Calculated properties

BiSb3Se2Te4 [Cm, #8], two-dimensional structure, 2L by PBE+D4 -> computed band gap 0.40 eV
W2Mo2S5Te3 [Cm, #8], two-dimensional structure, 1 monolayer by PBE+D3(BJ) -> energy of formation -0.55 eV per atom
In4Ga2Al2Sb3As5 [Pm] by PET-OMAD-S (machine-learned potential) -> energy of formation -0.17 eV per atom
PbMgSSe [R3m], (11-20) surface, 4.0 Å film by GGA-PBEsol -> mean distance to the nearest neighbour 2.525 Å, distance between the film's outermost nuclei 2.136 Å, shortest distance between two atoms 2.432 Å
HfSiC2 [P3m1, #156], P-for-C substitution (P_C) (site 3 of 6), 5.56% P-doped by r²SCAN -> net spin moment of the cell 1 μB, largest spin moment on one atom 0.175 μB
TaNbO5 [P1, #1], Ti-for-Ta substitution (Ti_Ta) (site 3 of 3), site fraction 1/6 by r2SCAN+D3(BJ)-ATM -> net spin moment of the cell 1 μB, largest spin moment on one atom 0.099 μB
Sb2S3, two-dimensional structure by DFT-LDA -> electron affinity 4.38 eV
Hf2Cd(001) surface [I4/mmm, #139], thickness t = 13.7 Å by GGA-PBE -> work function 4.18 eV
WMoS3Se [Cm, #8], two-dimensional structure, 1 monolayer by GGA-PBE (remark: doubtful) -> electron affinity 4.16 eV
KNa5Au2O2 [I4/mmm, #139] by GGA-PBE -> shear modulus (Hill average) 21.77 GPa, Young's modulus (Hill average) 53.84 GPa, highest zone-centre vibration of the computed cell 351.4 cm⁻¹
NiFe(100) surface [C2/m, #12], thickness t = 4.1 Å by MACE-MPA-0 (machine-learned potential) -> surface energy 1.75 J/m²
NaYO2(11-20) surface [R-3m, #166], thickness t = 6.8 Å by HSE06@PBE -> computed smallest direct gap 4.035 eV
Ta4Nb2O15 [Cm, #8] by GGA-PBEsol -> volume 12.8 Å³ per atom
Mg4Ag5Cd [P4/mmm, #123] by AM05 -> density of states within about 0.4 eV of the Fermi level 0.272 states/eV per atom
CdSiMoO6 [P312, #149], neutral Si self-interstitial (Si_i), 27-atom host supercell by GGA-PBE (remark: doubtful: the moment doesn't fit the electron count, so bands are partly filled on this k-mesh) -> net spin moment of the cell 2.194 μB, largest spin moment on one atom 0.620 μB
Pb2MoWO8 [I-4, #82] by GGA-PBE -> volume 15.6 Å³ per atom